{"formula": "K5Ba3O3", "sg": "No. 129", "xc": "DFT (r2SCAN)", "E_f [eV atom⁻¹]": -1.4}